DFT results

HfO2 (Pca21), Al on Hf's site next to F on O's site, charge +1, spin 1/2, on the O site with 3 Hf at a mean 2.10 Å, about C1 symmetry, nucleus: O with 3 Hf at 2.01 to 2.21 Å, 2.78 Å from the atom with the most spin by r2SCAN on HSE06 geometries (remark: a lower, rearranged state exists; the electron may be partly the host's own) => ¹⁷O quadrupole coupling constant 1.61 MHz, ∫(ρ↑ − ρ↓) dV over the atom's Voronoi cell 0.038 electrons
corundum (aluminum(III) oxide), substitutional Pt on the Al site, charge -1, spin 1, about C3 symmetry, nucleus: O with 4 Al at 1.81 to 2.01 Å, 4.23 Å from the atom with the most spin, mean of 3 alike by DFT-HSE06 (remark: the sign means little, as η is near 1) => ¹⁷O quadrupole coupling constant 2.17 MHz, EFG asymmetry parameter η 0.97
baddeleyite (zirconium(IV) oxide), substitutional Nb on the Zr site, charge -1, spin 1, about C1 symmetry, nucleus: O with 3 Zr at 2.13 to 2.24 Å and 1 Nb at 2.21 Å, 2.21 Å from the atom with the most spin by r2SCAN on HSE06 geometries => ¹⁷O quadrupole coupling constant -1.06 MHz, ∫(ρ↑ − ρ↓) dV over the atom's Voronoi cell 0.057 electrons